Computed values

At the DFT (PBE) level, a (112̄0)-oriented surface of ordered PbS₀.₅Se₀.₅ (space group R3̄m) (film thickness 4.3 Å) shows a surface energy γ of 0.17 J m-2. At the DFT (PBEsol) level, ZrTiSi4 (space group P21/m) (remark: doubtful: it includes the strain energy of another functional's geometry) shows an E_f of -0.70 eV/atom. According to DFT (PBEsol), a (101̄0)-oriented surface of L11 NiCu (film thickness 4.3 Å) has a workfunction of 4.87 eV. According to DFT (PBE), a 2D sheet of ordered TaPtS₃Te₀.₅Se₀.₅ (remark: doubtful) has a workfunction of 5.00 eV. At the r2SCAN meta-GGA level, the (001) surface of Nb5CN4 (space group I4/m) (4.4 Å film) (remark: doubtful: it includes the strain energy of another functional's geometry) shows a surface energy γ of 1.14 J m-2. At the r2SCAN meta-GGA level, ordered Hf₀.₅Zr₀.₅C (space group P6̄m2) shows a volume of 12.7 Å3/atom. At the r2SCAN meta-GGA level, ordered Ta₁.₅Nb₀.₅O₅ (space group Pm) shows a volume of 17.3 Å3/atom. At the PW91 level, NaCl-type indium(III) arsenide shows an average DOS within approximately ±0.2 eV of the Fermi level of 0.629 states/eV per atom and a Fermi-surface average of v_F of 7.807 10⁵ m/s. At the DFT (PBEsol) level, ordered RuP₀.₅As₀.₅ (space group Pmn2₁) shows an a-axis length of 3.200 Å, a unit-cell parameter b of 5.617 Å, a c lattice constant of 6.241 Å, a mass density of 9.121 g/cm^3, a mean nearest-neighbor separation of 2.405 Å and a min. internuclear distance of 2.377 Å. At the DFT (PBEsol) level, Li₂Ga₂S₃O (space group Pc) shows an electron band mass of 0.35 m_0. At the PBE+D3 level, the (100) surface of BiCuSeO (space group P4/nmm) (4.0 Å film) shows an E_vac − E_VBM of 3.99 eV. At the DFT-LDA level, a neutral Vac_Na center in Na₂LiF₃ (space group P3̄m1) (24-atom simulation cell) shows a total spin moment m_s of the cell of 1 μ_B and a maximum atom-resolved spin moment of 0.096 μ_B. At the r²SCAN+rVV10 level, a neutral S_Se center in ZrSnS₃Se (space group P3m1) (24-atom cell, μ_i = μ_i(pure element)) (remark: doubtful: it includes the strain energy of another functional's geometry) shows an E_form of -0.47 eV. At the MACE-MPA-0 (machine-learned potential) level, SrCaMg2O8 (space group P-1) shows a transverse sound velocity v_t of the polycrystalline aggregate of 3.325 km s⁻¹ and a Debye temperature from elastic wave velocities of 485.3 K. At the HSE06 hybrid DFT level, aluminum arsenide shows a calculated bandgap energy of 2.12 eV. Measurements on it find a band gap of 2.16 eV (approximate). According to DFT (PBEsol), a neutral Vac_Pt center in Ru₃Pt (space group Pm3̄m) (32-atom simulation cell) has an average DOS within approximately ±0.4 eV of the Fermi level of 1.142 states/eV per atom.